Crystal & Space group & Method & Energy of mixing ΔE_mix (reference states: LiGe₂N₃ and NaGe₂N₃, both in space group Cmc21) [meV atom⁻¹] \\
\hline
Na3LiGe8N12 & Cm & DFT (PBEsol) & 9.726 \\